{"formula": "manganese(II) telluride (MnTe)", "case": "sheet, on the lattice of CuTe", "xc": "PBE", "work function [eV]": 4.22}
{"formula": "Cd2SnGeS4", "case": "sheet, on the lattice of Pb2SnGeS4", "xc": "PBE", "remark": "doubtful", "work function [eV]": 4.36}
{"formula": "NbW₃S₈", "case": "sheet, -1.2% uniaxial strain along a shortest lattice vector", "xc": "r2SCAN", "work function [eV]": 5.86}
{"formula": "NdLaBr₄", "case": "sheet, +1.5% biaxial strain in its plane", "xc": "RPBE", "work function [eV]": 3.96}
{"formula": "BiTaTe₂Se₂", "case": "sheet", "xc": "PBEsol", "work function [eV]": 5.12}
{"formula": "HfSTe", "case": "sheet, -0.5% biaxial strain in its plane", "xc": "PBEsol", "work function [eV]": 4.79}
{"formula": "tantalum diselenide (TaSe₂)", "case": "sheet", "xc": "PBEsol", "work function [eV]": 5.44}
{"formula": "VSnSe4", "case": "sheet, -1% uniaxial strain in its plane, at right angles to a shortest lattice vector", "xc": "r2SCAN", "work function [eV]": 5.70}